Computed values

formula, symmetry, theory, theoretical band gap [eV]
Ta6Mo, I4/mmm, HSE, 0.00